Compound	Theory	Remark	ΔE<sub>r</sub> (each adsorbed species calculated separately) [eV]
bond-breaking step that turns adsorbed CH<sub>3</sub>NH<sub>2</sub> into adsorbed CH<sub>3</sub>NH plus hydrogen adatom on Co/Si-terminated CoSi<sub>2</sub>(110)	optB88-vdW//rev-vdW-DF2	not checked against measurements	-0.33